Compound	Symmetry	System	measured	Functional	Work function φ [eV]
ZrNi2RuBe2	Cmmm	(111) surface, no spin	-	DFT-r2SCAN	4.55
Ta₅B₆ (131) surface	Cmmm	-	-	DFT-r2SCAN	4.39
NbW9	R-3m	(10-11) surface	-	DFT-r2SCAN	4.00
ZrN	P63/mmc	(10-12) surface	ZrN (Fm-3m): work function 3.9 eV	DFT-r2SCAN	3.55
HfNi₄Be₂Si₂ (112) surface	P4/mmm	no spin	-	DFT-r2SCAN	4.86
Sc₆In₂N (111) surface	Fm3̄m	-	-	DFT-r2SCAN	3.90
ErCo2B2	I4/mmm	(116) surface, no spin	-	DFT-r2SCAN	3.70
NiTi₂Te₄ (101) surface	C2/m	-	-	DFT-r2SCAN	4.62
TiRu₆Si₅ (010) surface	Cmmm	-	-	DFT-r2SCAN	4.92
Ti₃P (100) surface	P4₂/n	-	-	DFT-r2SCAN	3.55
Hf₃P (113) surface	Cmcm	-	-	DFT-r2SCAN	3.65
Co₂Rh₂Be₃Si (111) surface	P4̄m2	no spin	-	DFT-r2SCAN	4.54
TmNi₂RuBe₂ (100) surface	Cmmm	no spin	-	DFT (LDA)	4.48
PdInSn (113) surface	Fmmm	-	-	DFT-r2SCAN	4.28
Ta₃Re₃Co₂B (101̄0) surface	P6̄2m	-	-	DFT-r2SCAN	4.41
Hf₂Ta₄N₃ (100) surface	P4₂/mnm	-	-	DFT-r2SCAN	4.65